First-principles data

We ran r²SCAN on YFe5CoNi3Si4 (Ima2) and found that its G-modulus is 58 GPa and its Young's modulus is 155 GPa.

When KSr3AlTiRu2O12 (Fd-3m) is calculated with HSE, the theoretical energy gap is 1.59 eV.

We ran r²SCAN on Cu₂MnTe₂ (P-3m1) and found that its mean atomic volume is 21.3 Å3/atom.

We ran derived from AFQMC on cohesion (with the RPA's size correction) on Ca₅ZnO₆ (C2/m) and found that its electron correlation contribution to the cohesive energy is 1.77 eV per atom.

We ran r²SCAN on Cu₃Al₂₀Sb₂₁ (P3) and found that its ΔEf is -0.19 eV per atom.

When Lu₂Fe₃Ru (P6₃/mmc) is calculated with r²SCAN, the total magnetic moment per atom is 1.12 μB per atom.

When Cr₆Ga₃CN₂ (P6₃/mcm) is calculated with r²SCAN, the largest atomic magnetic moment is 2.34 Bohr magnetons, the spontaneous magnetization is 0.00 T, the magnitude of the spin polarization at the Fermi level is 0.00 % and the energy gain of the FM state over the most stable alternative spin configuration is -149.3 meV per magnetic atom.

When the (10-14) surface of YCoSi2 (R-3m) (no spin) is calculated with r²SCAN, the E_vac − EF is 4.27 eV.